Computed values

Compound & Space group & Case & Method & Remark & Result & experiment \\
\hline
cubic SrTiO3 & Pm-3m & - & GW (G0W0@PBE) & - & calculated energy gap 3.40 eV & band gap 3.25 eV (cubic perovskite) \\
PbGeO2 & P4/nmm & - & HSE06 & - & calculated energy gap 2.18 eV & - \\
Sc4IrCuAl2 & R-3m & (0001) in-plane biaxial strain of +1%, no out-of-plane cell relaxation & PBE & - & calculated energy gap 0.00 eV & - \\
CoBiSb & P21/c & - & PBE & - & lattice parameter along the a axis 6.686 Å; b lattice parameter 6.548 Å; lattice parameter c 6.721 Å; β angle of the conventional unit cell 116.8 ° & - \\
ScTaSnAs & Pmmn & - & LDA & doubtful: it includes the strain energy of another functional's geometry & E_form -0.43 eV/atom & - \\
IrCu & P-6m2 & lattice fixed to that of CoCu & r2SCAN & - & DOS near EF (about ±0.2 eV) 0.821 states/eV per atom; Fermi-surface average of vF 4.327 10⁵ m/s & - \\
SrCdS2O8 & Amm2 & lattice fixed to that of CaCdS2O8 & PBEsol+D3(BJ) & - & calculated energy gap 3.45 eV & - \\
BaHfTi2O7 & Imma & at 8 GPa & r2SCAN & - & volume 11.8 Å^3/atom & - \\
Sr2SnPbO6 & P4/mmm & at 2 GPa & PBE & - & volume 14.6 Å^3/atom & - \\
Sr3SnZr2O9 & Cmmm & external pressure of 12 GPa & PBEsol & - & electron band mass 0.80 mₑ & - \\
SnSi9C2 & Cm & -2% uniaxial strain along [010] & PBEsol & - & lattice parameter along the a axis 12.26 Å; b lattice parameter 3.518 Å; lattice parameter c 10.42 Å; mass per unit volume 3.220 g/cm³; average distance from each atom to its closest neighbor 2.081 Å; minimum first-shell coordination distance d_min of C 1.911 Å & - \\
Al3AsSb2 & Imm2 & (001) in-plane biaxial strain of -3%, no out-of-plane cell relaxation & PBE & doubtful & one-third of the trace of the high-frequency dielectric tensor 11.01 & - \\
MgZn4O5 & P3m1 & P3m1-ordered, unlike-pair fraction 20% & rigid-ion Morse (force field) & - & volume 11.7 Å^3/atom & - \\
Cu3PTe4 & I-42m & ε_biax = -1% in the (100) plane & PBEsol & - & DOS near EF (about ±0.2 eV) 0.207 states/eV per atom; strain energy Es 1.112 meV per atom; direction-averaged in-plane stress σip (positive for tension) -0.692 GPa & - \\
FeCo2Ni & Cmmm & ε_biax = -0.5% in the (001) plane & LDA & - & total magnetic moment per atom 1.66 μB per atom & - \\
Mg5Cd2O7 & C2/m & ε_biax = -3% in the (001) plane & PBEsol & - & direction-averaged in-plane stress σip (positive for tension) -9.987 GPa & - \\
B3P2As & I-4m2 & [100] axis strained uniaxially by -1% & MACE-MPA-0+D3(BJ) (machine-learned potential) & without LO-TO splitting & highest-frequency Γ mode without LO–TO splitting 606 1/cm & - \\
Mo3ReS8 & P-6m2 & - & r²SCAN+rVV10 & - & DOS near EF (about ±0.4 eV) 0.241 states/eV per atom & - \\
Ga3AlPAs3 & Amm2 & [010] axis strained uniaxially by -0.8% & PBE & - & electron band mass 0.06 mₑ & - \\
Pb3Si & R3m & - & PET-MAD-S 1.6 (machine-learned potential) & - & K0 38 GPa & - \\
In5P2As2Sb & R3m & - & MACE-MPA-0+D3(BJ) (machine-learned potential) & without LO-TO splitting & highest-frequency Γ mode without LO–TO splitting 318 1/cm & - \\
Hf2NbCN2 & I4mm & - & PET-OMat-S (machine-learned potential) & - & min. optical phonon freq. at Γ (imag. as negative) 122.3 1/cm & - \\
Pb4Al2TaNbO12 & I4/mmm & - & PBE & - & min. optical phonon freq. at Γ (imag. as negative) -69.21 1/cm & - \\
Ca2SrZr3O9 & P4/mmm & - & SevenNet-l3i5 (machine-learned potential) & - & min. optical phonon freq. at Γ (imag. as negative) -163.0 1/cm & - \\